DFT results

| Formula | Case | Functional | Remark | Initial-state contribution to the As 3d XPS binding-energy shift from the pristine crystal, averaged over 4 atoms 2.6 Å from the defect centre [eV] |
|---|---|---|---|---|
| cubic AsGa | Na replacing Ga (Na_Ga), net charge -2 e | r²SCAN | such values missed their lab check; one k-point can split like atoms by about 0.3 eV | -1.30 |